Calculated properties

1. H₂SO₄-mediated Si–N bond cleavage in the SiF₃-N(SiH₃)₂ cluster model of SiN_x in water, associative route in 1 M pre-associated etchant with 3 extra explicit solvent waters: PBE0-D3(BJ)/SMD//B3LYP-D4 (remark: this method missed its lab check) ΔG(INT4) vs. separated reactants (adduct, 25 °C) 31.6 kJ/mol, free-energy difference at 25 °C (fifth transition state, with Si–N cleavage, minus separated reactants) 43.6 kJ/mol, relative free energy of the product complex (PC) at 25 °C, with the sum of the isolated reactants set to zero -1.6 kJ/mol